loss of O⁻ from ReO2Cl3 on gas-phase electron attachment to leave neutral ReOCl3 | CCSD(T)//ωB97X-D3(BJ) (remark: not checked against measurements; some of this molecule's thresholds have a large triples correction) | thermochemical threshold energy at 0 K: 3.27 eV
gas-phase ion-pair formation e⁻ + Ta(CH2SiMe3)Cl4 → Ta(CH2SiMe3)Cl3⁺ + Cl⁻ + e⁻ | ωB97M-V//ωB97X-D3(BJ) (remark: not checked against measurements) | thermochemical threshold energy at 0 K: 6.75 eV
gas-phase dissociative electron attachment e⁻ + SnCl3(NMe2) → SnCl2(NMe2) + Cl⁻ | CCSD(T)//ωB97X-D3(BJ) (remark: not checked against measurements) | thermochemical threshold energy at 0 K: -0.16 eV
the gas-phase ion-pair formation e⁻ + P(NHMe)3 → P(NHMe)2⁺ + NHMe⁻ + e⁻ | B2GP-PLYP-D3(BJ)//ωB97X-D3(BJ) (remark: not checked against measurements) | thermochemical threshold energy at 0 K: 8.34 eV
gas-phase dissociative electron attachment e⁻ + CoCp(vtms) → Co(vtms) + Cp⁻, vtms: vinyltrimethylsilane | B2GP-PLYP-D3(BJ)//ωB97X-D3(BJ) (remark: not checked against measurements; spin-contaminated; a ground state's spin is unsure) | thermochemical threshold energy at 0 K: 2.44 eV
loss of I⁻ from FeI(CO)3 on gas-phase electron attachment to leave neutral Fe(CO)3 | CCSD(T)//ωB97X-D3(BJ) (remark: not checked against measurements; some of this molecule's thresholds have a large triples correction; a ground state's spin is unsure; spin-contaminated) | thermochemical threshold energy at 0 K: -0.39 eV
gas-phase dissociative ionization e⁻ + Mo(CO)5(SMe2) → Mo(CO)4(SMe2)⁺ + CO + 2 e⁻ | ωB97M-V//ωB97X-D3(BJ) (remark: not checked against measurements; far from the other functionals) | thermochemical threshold energy at 0 K: 8.46 eV
the gas-phase dissociative electron attachment e⁻ + TaMeCl4 → TaCl4 + CH3⁻ | CCSD(T)//ωB97X-D3(BJ) (remark: not checked against measurements) | thermochemical threshold energy at 0 K: 2.28 eV
gas-phase dissociative ionization e⁻ + Mn(EtCp)(OH) → Mn(EtCp) + OH⁺ + 2 e⁻ | r²SCAN-D4//ωB97X-D3(BJ) (remark: not checked against measurements) | thermochemical threshold energy at 0 K: 17.04 eV
gas-phase dissociative ionization e⁻ + TeH(NEt2) → TeH + NEt2⁺ (rearranged) + 2 e⁻ | B2GP-PLYP-D3(BJ)//ωB97X-D3(BJ) (remark: not checked against measurements) | thermochemical threshold energy at 0 K: 6.71 eV
gas-phase dissociative ionization e⁻ + Pt(CO)2(NCMe) → Pt(CO)(NCMe) + CO⁺ + 2 e⁻, NCMe: acetonitrile | B2GP-PLYP-D3(BJ)//ωB97X-D3(BJ) (remark: not checked against measurements) | thermochemical threshold energy at 0 K: 14.71 eV
gas-phase dissociative electron attachment e⁻ + CoH(cod) → Co(cod)⁻ + H, cod: 1,5-cyclooctadiene | r²SCAN-D4//ωB97X-D3(BJ) (remark: not checked against measurements; a ground state's spin is unsure) | thermochemical threshold energy at 0 K: 2.32 eV